Computed values

Within PBEsol + Kubo-Greenwood, Ta24Ti36N40 with an amorphous structure (melt-quenched, static structure) (remark: the same calculation in r2SCAN missed its lab check on glasses; a learned potential made the glass) is found to have a ρ0 of 209 μΩ-cm.
Within PBEsol + Kubo-Greenwood, Cu2Al3 with an amorphous structure (melt-quenched, static structure) (remark: the same calculation in r2SCAN missed its lab check on glasses; a learned potential made the glass) is found to have a ρ0 of 54.6 μΩ-cm.
the gas-phase protolysis Ni(Me-amd)2 + HCOOH → Ni(Me-amd)(HCOO) + HMe-amd (HMe-amd: N,N'-dimethylacetamidine, Me-amd: N,N'-dimethylacetamidinate) was studied in ωB97M-V//ωB97X-D3(BJ) (remark: this method missed its lab check on transition metals' reaction enthalpies; spin-contaminated), where its ΔH of reaction at 298 K equals -16.1 kJ/mol, its Gibbs free energy of reaction at 100 °C and 1 bar equals -24.8 kJ/mol, its Gibbs free energy of reaction at 200 °C and 1 bar equals -28.3 kJ/mol, its Gibbs free energy of reaction at 300 °C and 1 bar equals -32.1 kJ/mol and its Gibbs free energy of reaction at 400 °C and 1 bar equals -36.1 kJ/mol.
Within hybrid DFT (HSE06), a B–F defect pair (B_Si–F_i) in zinc blende SiGe (an ordered alloy, charge -1, spin 1/2, about C3v symmetry, nucleus: Si with 4 Ge at 2.40 to 2.41 Å, 5.97 Å from the atom with the most spin, mean of 6 alike) (remark: this charge is never the stable one; probably depends on the cell's size) is found to have a ∫(ρ↑ − ρ↓) dV over the atom's Voronoi cell of 0.008 electrons, a s-projected spin magnetization within the atom's PAW sphere of 0.001 electrons and a Np↑ − Np↓ in the atom's PAW sphere of 0.001 electrons.